At the r2SCAN+rVV10 on rev-vdW-DF2 geometries level, an ordered monolayer of the phosphonic acid C18H39O3P (R-PO(OH)2 → RPO3H* + H*, R = octadecyl, H* on a surface anion) on clean anatase TiO2(101) surface (2-molecule cell, 5.17 molecules/nm²) (remark: this kind of calculation missed its lab check; such changes were mostly too negative; protons moved, so the layer isn't quite the equation's product) shows a coating-induced work function change Δφ from the vacuum level shift under flat-band conditions of -1.42 eV.

According to PBE0-D3(BJ)//ωB97X-D3(BJ), the gas-phase dissociative ionization e⁻ + AuCl(PMe3) → AuCl + PMe3⁺ + 2 e⁻ (remark: not checked against measurements) has a thermodynamic threshold (T = 0 K) of 10.76 eV.

At the r2SCAN+rVV10 level, La-substituted polar orthorhombic ZrO2 with La on 6.25% of cation sites and 1.56% of the O sites vacant to compensate it (zero stress, single Zr30La2O63 SQS, lowest-energy unconstrained switching path found, 32 f.u. reversed) (remark: not checked against measurements) shows a ferroelectric switching barrier of 30.6 meV per formula unit.

According to r2SCAN+rVV10, Ta(NMe2)5 adsorbed on α-cristobalite SiO2(101) with 4.9 Si-CH3 per nm² (adsorbed as the whole molecule, 0.61 per square nanometre) has an E_def(surface) of 0.02 eV, an adsorbate strain energy (distortion/interaction analysis) of 0.01 eV, an interaction energy between the distorted adsorbate and distorted surface of -0.64 eV and a nonlocal dispersion component of E_ads of -0.51 eV.

At the ωB97M-V//ωB97X-D3(BJ) level, the gas-phase dissociative electron attachment e⁻ + BMe(OH) → B(OH) + CH3⁻ (remark: not checked against measurements) shows a thermodynamic threshold (T = 0 K) of 2.22 eV.

According to one-shot HSE06 on r2SCAN+rVV10 orbitals and geometries, a free-standing (112) film of 4 cation layers cut from tetragonal (P42/nmc) HfO2 (indexed on a 3.6 × 3.6 × 5.2 Å cell, bare) (remark: not checked against measurements; the film left that phase as it relaxed, and what it became depends on the search; the k-mesh can miss a band edge) has an ionisation potential averaged over the two faces of 6.43 eV, a depth of the conduction band minimum below the vacuum level, averaged over both faces of 1.30 eV and a calculated band gap Eg (counting any surface states) of 5.14 eV.

At the transition-state theory on r2SCAN+rVV10 level, bis(cyclopentadienyl)ruthenium adsorbed on a full inhibitor layer of butanal (bound by butanal → C4H7O* + ½ H2; 3.8 per nm²) on clean Ru(0001) surface (lateral cell area 1.57 nm², under 10 Pa of gas) (remark: not checked against measurements; with estimated vibrations) shows a log10 θ_mol,eq (fractional, non-reactive) at 250 °C of -6.2.

According to r2SCAN+rVV10, AlMe3/Si(100)-(2×1):H with one H on each dimer atom (adsorbed as the whole molecule, 0.85 per square nanometre) has a min. d(Al–H), adsorbate Al to surface H of 2.00 Å and a maximum change in Al–C bond length upon adsorption of 0.014 Å.

At the RPBE//r2SCAN+rVV10 level, the removal of one surface atom as H2O(g) on initially adsorbate-free monoclinic ZrO2(-111) after uptake of 3.0 HBr per nm² (1.33 nm² surface cell) (remark: not checked against measurements; a rebuilt layer, which a real surface needn't reach; an upper bound) shows a removal energy at the easiest site found, with any ligands taken from the surface of 0.72 eV.

According to r²SCAN, missing O atom near the interface of amorphous HfO2 with amorphous In3GaZn2O8 (d = 3.3 Å from interface 1 into a-HfO2, local coordination 4 × Hf) (remark: one site in one model; shallow levels aren't counted; a nearby site is lower; a lower state of another sort isn't counted; includes a wider rearrangement of the stack; a lower structure may be missing) has a q for E_VBM ≤ EF ≤ E_CBM in a-In3GaZn2O8 of 2 e.

At the r²SCAN level, Ta on In's site in zinc-blende InAs in F-43m (charge +2) (remark: the host's gap nearly or wholly closes in this functional) shows a diagonal element of the isotropic on-site force-constant matrix of Ta of 16.2 eV/Å².

According to PBE0-D3(BJ), the gas-phase reaction PMe2(SiMe3) → PMe2 + SiMe3 has a P-Si bond length to the leaving ligand in the reactant of 2.259 Å, a total Mayer-Wiberg bond order to the leaving ligand of 0.93, an inverse compliance constant of the breaking bond of 184 N/m, a total Bader charge of the departing ligand in the reactant complex of 0.59 e and a non-ZPE-corrected dissociation energy to fragments in their unrelaxed geometries of 300 kJ/mol.

At the r2SCAN+rVV10 level, the reaction EtOH → OEt* + H* (by O-H scission; EtOH = ethanol) on Cu2O(100) with bridging OH at an areal density of 5.6/nm², standing in for copper's native oxide (1.43 nm² supercell) (remark: not checked against measurements) shows a reaction energy to the adsorbed products relative to the separated reactants (annealed surface) of -0.84 eV.

According to CCSD(T)//ωB97X-D3(BJ), the gas-phase dissociative electron attachment e⁻ + SiBr(NMe2) → Si(NMe2) + Br⁻ (remark: not checked against measurements) has a thermodynamic threshold (T = 0 K) of 0.50 eV.

At the r2SCAN+rVV10 level, B-doped wurtzite GaN with B on 8.33% of cation sites ((0001) layer biaxially strained by -3%, one quasi-random Ga44B4N48 structure, one polar domain) (remark: not checked against measurements) shows an elastic stiffness coefficient c11 (Voigt notation) of 443 GPa, an elastic stiffness coefficient c12 (Voigt notation) of 189 GPa, an elastic stiffness coefficient c13 (Voigt notation) of 116 GPa, an elastic stiffness coefficient c33 (Voigt notation) of 467 GPa and an elastic stiffness coefficient c44 (Voigt notation) of 98 GPa.

At the r²SCAN level, an interstitial Au atom in sapphire (Al2O3) (total magnetization (μB): 0 for q = +3, 1 for q = +2, metastable minimum for q = +2) (remark: the same atoms are lower as another defect; this method missed its lab check) shows a (3+/2+) charge transition level above the VBM of 1.38 eV and a (3+/2+) charge transition level below the CBM of 5.78 eV.